r2SCAN+rVV10 run on Sn4SbTe3 [R-3m], (01-18) surface finished: work function = 4.45 eV